r2SCAN+rVV10 predicts that initially clean Ni(100) after adsorption of 16.7 N atoms per nm² (0.96 nm² supercell) (remark: a rebuilt layer, which a real surface needn't reach; its electronic state is in doubt) has a mean net atomic charge (Bader) before modification, surface Ni that gains 2 added N neighbors of 0.00 e, a ⟨q$_{Bader}$⟩ after modification, surface Ni coordinated by 2 added N of 0.47 e, a mean Ni–Ni back-bond length before modification, for back bonds that stay intact, surface Ni bonded to 2 of the added N of 2.438 angstrom and a final mean length of surviving Ni–Ni back bonds at surface Ni coordinated by 2 added N of 2.647 angstrom.
r2SCAN+rVV10 gives initially clean Cu(100) after adsorption of 1.0 O atoms per nm² (1.01 nm² supercell) a mean net atomic charge (Bader) before modification, surface Cu that gains 1 added O neighbors of -0.02 e, a ⟨q$_{Bader}$⟩ after modification, surface Cu coordinated by 1 added O of 0.23 e, a mean Cu–Cu back-bond length before modification, for back bonds that stay intact, surface Cu bonded to 1 of the added O of 2.499 angstrom and a final mean length of surviving Cu–Cu back bonds at surface Cu coordinated by 1 added O of 2.534 angstrom.
r2SCAN+rVV10 gives initially bare GaN(10-10), after adsorbing 12.2 F per nm² (0.99 nm² cell) (remark: a rebuilt layer, which a real surface needn't reach) a mean net atomic charge (Bader) before modification, surface Ga that gains 1 added F neighbors of 1.66 e, a ⟨q$_{Bader}$⟩ after modification, surface Ga coordinated by 1 added F of 1.75 e, a mean Ga–N back-bond length before modification, for back bonds that stay intact, surface Ga bonded to 1 of the added F of 1.931 angstrom and a mean interatomic distance along intact Ga–N back bonds in the modified surface, for surface Ga binding 1 added F of 1.899 angstrom.
r2SCAN+rVV10 predicts that initially bare Pt(111), after adsorbing 15.0 H per nm² (0.80 nm² cell) (remark: a rebuilt layer, which a real surface needn't reach; r2SCAN+rVV10's magnetism here may be an artefact) has a mean net atomic charge (Bader) before modification, surface Pt that gains 1 added H neighbors of -0.05 e, a ⟨q$_{Bader}$⟩ after modification, surface Pt coordinated by 1 added H of 0.03 e, a mean Pt–Pt back-bond length before modification, for back bonds that stay intact, surface Pt bonded to 1 of the added H of 2.780 angstrom and a final mean length of surviving Pt–Pt back bonds at surface Pt coordinated by 1 added H of 2.799 angstrom.
r2SCAN+rVV10 gives initially clean monoclinic HfO$_{2}$($\bar{1}$11) with 5.3 HCl per nm² adsorbed (1.31 nm² supercell) (remark: a rebuilt layer, which a real surface needn't reach) a mean net atomic charge (Bader) before modification, surface Hf that gains 1 added Cl neighbors of 2.69 e, a ⟨q$_{Bader}$⟩ after modification, surface Hf coordinated by 1 added Cl of 2.69 e, a mean Hf–O back-bond length before modification, for back bonds that stay intact, surface Hf bonded to 1 of the added Cl of 2.154 angstrom and a mean interatomic distance along intact Hf–O back bonds in the modified surface, for surface Hf binding 1 added Cl of 2.131 angstrom.
r2SCAN+rVV10 gives F adsorbed on clean Si(100)-p(2×2) with tilted dimers, 16.9 atoms/nm² (1.18 nm² supercell) (remark: a rebuilt layer, which a real surface needn't reach) an average Bader atomic charge before the modification, for lifted surface Si bonded to 3 of the added F of -0.35 e, an average Bader atomic charge after the modification, for lifted surface Si bonded to 3 of the added F of 2.46 e, a pre-modification mean bond distance of intact back bonds to Si for lifted surface Si coordinated by 3 added F of 2.332 angstrom and a final (post-modification) average length of the surviving Si–Si back bonds of a lifted surface Si that has gained 3 F from the added atoms of 2.367 angstrom.
r2SCAN+rVV10 predicts that hydroxylated rutile SnO2(110), with 4.7 terminal OH and 4.7 bridging OH per nm², after adsorbing 3.1 HCl per nm² (1.29 nm² cell) (remark: sensitive to the slab's thickness) has a mean net atomic charge (Bader) before modification, surface O that gains 1 added H neighbors of -1.24 e and a ⟨q$_{Bader}$⟩ after modification, surface O coordinated by 1 added H of -1.25 e.
r2SCAN+rVV10 gives initially clean Al(100) after adsorption of 18.9 F atoms per nm² (1.27 nm² supercell) (remark: a rebuilt layer, which a real surface needn't reach) an average Bader atomic charge before the modification, for lifted surface Al bonded to 6 of the added F of 0.00 e, an average Bader atomic charge after the modification, for lifted surface Al bonded to 6 of the added F of 2.65 e, a pre-modification mean bond distance of intact back bonds to Al for lifted surface Al coordinated by 6 added F of 2.820 angstrom and a final (post-modification) average length of the surviving Al–Al back bonds of a lifted surface Al that has gained 6 F from the added atoms of 3.120 angstrom.
r2SCAN+rVV10 gives 6.0 HF/nm² adsorbed on hydroxylated monoclinic ZrO$_{2}$($\bar{1}$11) with an initial bridging-OH coverage of 4.5 nm⁻² (1.33 nm² supercell) (remark: a rebuilt layer, which a real surface needn't reach) a mean net atomic charge (Bader) before modification, surface Zr that gains 2 added F neighbors of 2.67 e, a ⟨q$_{Bader}$⟩ after modification, surface Zr coordinated by 2 added F of 2.72 e, a mean Zr–O back-bond length before modification, for back bonds that stay intact, surface Zr bonded to 2 of the added F of 2.155 angstrom and a mean interatomic distance along intact Zr–O back bonds in the modified surface, for surface Zr binding 2 added F of 2.151 angstrom.
r2SCAN+rVV10 gives TiN(100) + 2.8 F/nm² (adsorbed on the bare surface) (0.71 nm² supercell) a mean net atomic charge (Bader) before modification, surface Ti that gains 1 added F neighbors of 1.84 e, a ⟨q$_{Bader}$⟩ after modification, surface Ti coordinated by 1 added F of 2.09 e, a mean Ti–N back-bond length before modification, for back bonds that stay intact, surface Ti bonded to 1 of the added F of 2.092 angstrom and a mean interatomic distance along intact Ti–N back bonds in the modified surface, for surface Ti binding 1 added F of 2.161 angstrom.
r2SCAN+rVV10 gives a fluorinated MgO (111) facet (13.1 bridging F/nm² before exchange) that has lost 1.1 O/nm² and gained 2 F for every O lost (0.92 nm² supercell) (remark: a rebuilt layer, which a real surface needn't reach) an average Bader atomic charge before the modification, for lifted surface Mg bonded to 1 of the added F of 1.76 e, an average Bader atomic charge after the modification, for lifted surface Mg bonded to 1 of the added F of 1.78 e, a mean length of the intact back bonds to F before the modification (lifted surface Mg bonded to 1 F of the added atoms) of 1.964 Å and a mean length of the intact back bonds to F after the modification (lifted surface Mg bonded to 1 F of the added atoms) of 1.954 Å.
r2SCAN+rVV10 gives monolayer MoS$_{2}$ with Cl_S substitutions at a density of 11.5 nm⁻² (1.40 nm² supercell) a mean net atomic charge (Bader) before modification, surface Mo that gains 3 added Cl neighbors of 1.33 e, a ⟨q$_{Bader}$⟩ after modification, surface Mo coordinated by 3 added Cl of 1.25 e, a mean Mo–S back-bond length before modification, for back bonds that stay intact, surface Mo bonded to 3 of the added Cl of 2.403 angstrom and a mean interatomic distance along intact Mo–S back bonds in the modified surface, for surface Mo binding 3 added Cl of 2.411 angstrom.
r2SCAN+rVV10 predicts that Ir(111), with a quarter layer of O in fcc hollows (2×2), after adsorbing 11.8 Cl per nm² (1.02 nm² supercell) (remark: a rebuilt layer, which a real surface needn't reach; r2SCAN+rVV10's magnetism here may be an artefact) has an average Bader atomic charge before the modification, for lifted surface Ir bonded to 4 of the added Cl of -0.06 e and an average Bader atomic charge after the modification, for lifted surface Ir bonded to 4 of the added Cl of 1.39 e.
r2SCAN+rVV10 gives OH/NH-terminated β-Si$_{3}$N$_{4}$(0001) (6.0/6.0 per nm²) after swapping 0.7 OH per nm² for F (1.50 nm² supercell) (remark: the starting surface has a lower form) a mean net atomic charge (Bader) before modification, surface Si that gains 1 added F neighbors of 3.25 e, a ⟨q$_{Bader}$⟩ after modification, surface Si coordinated by 1 added F of 3.26 e, a mean Si–N back-bond length before modification, for back bonds that stay intact, surface Si bonded to 1 of the added F of 1.724 angstrom and a mean interatomic distance along intact Si–N back bonds in the modified surface, for surface Si binding 1 added F of 1.711 angstrom.
r2SCAN+rVV10 gives a rearranged form of bare β-Ga2O3(010), after replacing 7.3 O per nm² by S (1.37 nm² supercell) (remark: a rebuilt layer, which a real surface needn't reach) a mean net atomic charge (Bader) before modification, surface Ga that gains 1 added S neighbors of 1.96 e, a ⟨q$_{Bader}$⟩ after modification, surface Ga coordinated by 1 added S of 1.84 e, a mean Ga–O back-bond length before modification, for back bonds that stay intact, surface Ga bonded to 1 of the added S of 1.946 angstrom and a mean interatomic distance along intact Ga–O back bonds in the modified surface, for surface Ga binding 1 added S of 1.944 angstrom.
r2SCAN+rVV10 predicts that initially bare GaAs(110), after adsorbing 6.7 HF per nm² (1.35 nm² cell) has a mean net atomic charge (Bader) before modification, surface Ga that gains 1 added F neighbors of 0.68 e, a ⟨q$_{Bader}$⟩ after modification, surface Ga coordinated by 1 added F of 1.18 e, a mean Ga–As back-bond length before modification, for back bonds that stay intact, surface Ga bonded to 1 of the added F of 2.416 angstrom and a mean interatomic distance along intact Ga–As back bonds in the modified surface, for surface Ga binding 1 added F of 2.433 angstrom.
r2SCAN+rVV10 predicts that TaN(100) slab (cubic polymorph), initially bare, with F surface coverage of 1.3 atoms per square nanometre (0.77 nm² supercell) (remark: the starting surface has a lower form) has a mean net atomic charge (Bader) before modification, surface Ta that gains 1 added F neighbors of 1.90 e, a ⟨q$_{Bader}$⟩ after modification, surface Ta coordinated by 1 added F of 2.30 e, a mean Ta–N back-bond length before modification, for back bonds that stay intact, surface Ta bonded to 1 of the added F of 2.189 angstrom and a mean interatomic distance along intact Ta–N back bonds in the modified surface, for surface Ta binding 1 added F of 2.226 angstrom.
r2SCAN+rVV10 predicts that initially bare anatase TiO2(101), after replacing 0.9 O per nm² by S (1.16 nm² supercell) has a mean net atomic charge (Bader) before modification, surface Ti that gains 1 added S neighbors of 2.31 e, a ⟨q$_{Bader}$⟩ after modification, surface Ti coordinated by 1 added S of 2.22 e, a mean Ti–O back-bond length before modification, for back bonds that stay intact, surface Ti bonded to 1 of the added S of 1.971 angstrom and a mean interatomic distance along intact Ti–O back bonds in the modified surface, for surface Ti binding 1 added S of 1.955 angstrom.
r2SCAN+rVV10 gives reconstructed hydroxylated hexagonal La$_{2}$O$_{3}$(0001) with OH groups after adsorption of 0.8 HF/nm² (1.20 nm² supercell) (remark: a rebuilt layer, which a real surface needn't reach) a mean net atomic charge (Bader) before modification, surface La that gains 1 added F neighbors of 2.13 e, a ⟨q$_{Bader}$⟩ after modification, surface La coordinated by 1 added F of 2.17 e, a mean La–O back-bond length before modification, for back bonds that stay intact, surface La bonded to 1 of the added F of 2.479 angstrom and a mean interatomic distance along intact La–O back bonds in the modified surface, for surface La binding 1 added F of 2.510 angstrom.
r2SCAN+rVV10 predicts that 4H-SiC(0001), with one H on each top Si atom, after adsorbing 6.1 HF per nm² (0.98 nm² supercell) (remark: a rebuilt layer, which a real surface needn't reach; on the hexagonally stacked one of this polytype's two terraces) has a mean net atomic charge (Bader) before modification, surface Si that gains 1 added H neighbors of 2.89 e, a ⟨q$_{Bader}$⟩ after modification, surface Si coordinated by 1 added H of 2.87 e, a mean Si–C back-bond length before modification, for back bonds that stay intact, surface Si bonded to 1 of the added H of 1.885 angstrom and a mean interatomic distance along intact Si–C back bonds in the modified surface, for surface Si binding 1 added H of 1.867 angstrom.
r2SCAN+rVV10 gives rearranged OH-terminated amorphous Al$_{2}$O$_{3}$ with 5.4 OH/nm² replaced by Cl (1.11 nm² supercell) (remark: a rebuilt layer, which a real surface needn't reach; one patch of a glass that a learned potential made) a mean net atomic charge (Bader) before modification, surface Al that gains 1 added Cl neighbors of 2.58 e, a ⟨q$_{Bader}$⟩ after modification, surface Al coordinated by 1 added Cl of 2.56 e, a mean Al–O back-bond length before modification, for back bonds that stay intact, surface Al bonded to 1 of the added Cl of 1.831 angstrom and a mean interatomic distance along intact Al–O back bonds in the modified surface, for surface Al binding 1 added Cl of 1.818 angstrom.
r2SCAN+rVV10 predicts that initially clean Mo(100) after adsorption of 7.6 S atoms per nm² (0.79 nm² supercell) (remark: r2SCAN+rVV10's magnetism here may be an artefact) has a mean net atomic charge (Bader) before modification, surface Mo that gains 1 added S neighbors of 0.05 e, a ⟨q$_{Bader}$⟩ after modification, surface Mo coordinated by 1 added S of 0.11 e, a mean Mo–Mo back-bond length before modification, for back bonds that stay intact, surface Mo bonded to 1 of the added S of 2.695 angstrom and a final mean length of surviving Mo–Mo back bonds at surface Mo coordinated by 1 added S of 2.724 angstrom.
r2SCAN+rVV10 predicts that initially bare bixbyite In2O3(111), after adsorbing 10.1 HBr per nm² (1.78 nm² cell) (remark: a rebuilt layer, which a real surface needn't reach) has an average Bader atomic charge before the modification, for lifted surface O bonded to 1 of the added H of -1.28 e, an average Bader atomic charge after the modification, for lifted surface O bonded to 1 of the added H of -1.27 e, a mean interatomic distance r(O–In) in the unmodified structure for back bonds that remain intact when surface O binds 1 added H and is lifted of 2.222 angstrom and an avg. O–In backbond length, post-modification (intact bonds only, raised surface O with 1 added H attached) of 2.138 angstrom.
r2SCAN+rVV10 predicts that hydroxylated wz-ZnO(0001) with a bridging OH density of 5.6 nm⁻², after HF adsorption to 5.5 nm⁻² (1.08 nm² supercell) (remark: a rebuilt layer, which a real surface needn't reach; the polar slab has an unscreened field) has a mean net atomic charge (Bader) before modification, surface O that gains 1 added H neighbors of -1.25 e, a ⟨q$_{Bader}$⟩ after modification, surface O coordinated by 1 added H of -1.25 e, a mean O–Zn back-bond length before modification, for back bonds that stay intact, surface O bonded to 1 of the added H of 2.166 angstrom and a mean interatomic distance along intact O–Zn back bonds in the modified surface, for surface O binding 1 added H of 1.990 angstrom.
r2SCAN+rVV10 predicts that NiAl(110) + 17.3 H/nm² (adsorbed on the bare surface) (0.92 nm² supercell) has a mean net atomic charge (Bader) before modification, surface Ni that gains 3 added H neighbors of -1.81 e, a ⟨q$_{Bader}$⟩ after modification, surface Ni coordinated by 3 added H of -0.75 e, a mean Ni–Al back-bond length before modification, for back bonds that stay intact, surface Ni bonded to 3 of the added H of 2.448 angstrom and a mean interatomic distance along intact Ni–Al back bonds in the modified surface, for surface Ni binding 3 added H of 2.530 angstrom.
r2SCAN+rVV10 gives structurally rearranged OH-functionalized amorphous InGaZnO$_{4}$ that has adsorbed 6.9 HF molecules per square nanometer (1.16 nm² supercell) (remark: a rebuilt layer, which a real surface needn't reach; one patch of a glass that a learned potential made) a mean net atomic charge (Bader) before modification, surface Zn that gains 1 added F neighbors of 1.34 e, a ⟨q$_{Bader}$⟩ after modification, surface Zn coordinated by 1 added F of 1.37 e, a mean Zn–O back-bond length before modification, for back bonds that stay intact, surface Zn bonded to 1 of the added F of 2.011 angstrom and a mean interatomic distance along intact Zn–O back bonds in the modified surface, for surface Zn binding 1 added F of 1.946 angstrom.
r2SCAN+rVV10 gives Si$_{0.5}$Ge$_{0.5}$(100)-(2×1), with one H on each dimer atom, after adsorbing 0.8 HCl per nm² (1.23 nm² supercell) (remark: a rebuilt layer, which a real surface needn't reach; one random arrangement of the alloy) a mean net atomic charge (Bader) before modification, surface Si that gains 1 added Cl neighbors of 0.86 e, a ⟨q$_{Bader}$⟩ after modification, surface Si coordinated by 1 added Cl of 0.82 e, an average length of intact back bonds to Ge and Si before modification, for surface Si that bonds to 1 added Cl of 2.394 angstrom and a ⟨d⟩ after modification (intact back bonds to Ge and Si, surface Si with 1 added Cl) of 2.399 angstrom.
r2SCAN+rVV10 predicts that initially clean W(110) after adsorption of 10.6 O atoms per nm² (0.85 nm² supercell) has a mean net atomic charge (Bader) before modification, surface W that gains 2 added O neighbors of -0.07 e, a ⟨q$_{Bader}$⟩ after modification, surface W coordinated by 2 added O of 0.71 e, a mean W–W back-bond length before modification, for back bonds that stay intact, surface W bonded to 2 of the added O of 2.717 angstrom and a final mean length of surviving W–W back bonds at surface W coordinated by 2 added O of 2.732 angstrom.
r2SCAN+rVV10 predicts that the F-terminated α-cristobalite SiO$_{2}$(101) surface (4.9 F/nm²) after adsorption of 3.7 HF molecules per nm² (1.63 nm² supercell) (remark: a rebuilt layer, which a real surface needn't reach) has a mean net atomic charge (Bader) before modification, surface O that gains 1 added H neighbors of -1.68 e, a ⟨q$_{Bader}$⟩ after modification, surface O coordinated by 1 added H of -1.47 e, a mean O–Si back-bond length before modification, for back bonds that stay intact, surface O bonded to 1 of the added H of 1.613 angstrom and a mean interatomic distance along intact O–Si back bonds in the modified surface, for surface O binding 1 added H of 1.609 angstrom.
r2SCAN+rVV10 predicts that AlN(0001) with 75% of the surface Al atoms terminated by NH$_{2}$ and 25% by NH$_{3}$, after replacement of 3.0 NH$_{2}$/nm² with Br (1.00 nm² supercell) (remark: a rebuilt layer, which a real surface needn't reach; the polar slab has an unscreened field) has an average Bader atomic charge before the modification, for lifted surface Al bonded to 1 of the added Br of 2.50 e and an average Bader atomic charge after the modification, for lifted surface Al bonded to 1 of the added Br of 2.48 e.
r2SCAN+rVV10 gives the (010) surface of NiSi (indexed in Pnma with b as the shortest axis), initially clean, following adsorption of 7.1 iodine atoms per nm² (1.13 nm² supercell) (remark: a rebuilt layer, which a real surface needn't reach; the starting surface has a lower form) a mean net atomic charge (Bader) before modification, surface Si that gains 1 added I neighbors of 0.29 e, a ⟨q$_{Bader}$⟩ after modification, surface Si coordinated by 1 added I of 0.69 e, an average length of intact back bonds to Ni and Si before modification, for surface Si that bonds to 1 added I of 2.347 angstrom and a ⟨d⟩ after modification (intact back bonds to Ni and Si, surface Si with 1 added I) of 2.328 angstrom.
r2SCAN+rVV10 gives a rearranged form of bare C54-TiSi2(001), after adsorbing 11.5 Cl per nm² (1.57 nm² supercell) (remark: a rebuilt layer, which a real surface needn't reach) a mean net atomic charge (Bader) before modification, surface Ti that gains 1 added Cl neighbors of 1.26 e, a ⟨q$_{Bader}$⟩ after modification, surface Ti coordinated by 1 added Cl of 1.36 e, a mean Ti–Si back-bond length before modification, for back bonds that stay intact, surface Ti bonded to 1 of the added Cl of 2.653 angstrom and a mean interatomic distance along intact Ti–Si back bonds in the modified surface, for surface Ti binding 1 added Cl of 2.687 angstrom.